Q: What does DFT-r2SCAN give for L12 Ir3Ta [Pm-3m, No. 221]?
A: The calculated energy gap is 0.00 eV.

Task: estimate the PBEsol, for the best-conducting or the mean polarisation result for Sr5Au4 [P21/c] (wavelength: 633, thickness: 10) (remark: above a zero of ε1 at 2.89 eV that is too damped to count).
Answer: lowest plasmon energy for the most conductive or the average polarisation 7.85 eV

Task: estimate the DFT-HSE06 result for Na3LiTi2O6 [P3112] (remark: without LO-TO splitting).
Answer: top zone-centre optical mode 724 1/cm

Q: What does DFT-PBEsol give for cubic IrLu2Ni [Fm-3m, No. 225]?
A: The cell volume per atom is 17.8 A^3/atom.

Task: estimate the DFT-PBEsol result for trigonal strontium digermanide.
Answer: electrical resistivity of a square nanowire 8 nm wide at 300 K 96.2 μΩ·cm

Q: What does the Wannier-Mott model (on r²SCAN's masses and permittivity) give for hexagonal molybdenum(IV) telluride?
A: The a_exc (Wannier-Mott) is 17.5 Å and the Eb (Wannier-Mott) is 0.029 eV.

Task: estimate the a calculation of effective masses (r²SCAN on HSE06's structure, without spin-orbit coupling) result for trigonal AlInO6Te [P312, No. 149].
Answer: smallest principal effective mass of holes 2.21 m_e, maximum eigenvalue of the hole effective-mass tensor 17.33 m_e, splitting between the top two valence bands at the VBM 0.54 eV, r2SCAN minimum direct CB1–CB2 splitting near the CBM 4.37 eV and minimum energy spacing between the highest and second-highest valence bands near the band edge 0.06 eV

Task: estimate the DFT-r2SCAN result for Li2Ag5In [I4/mmm].
Answer: cell volume per atom 17.1 A^3/atom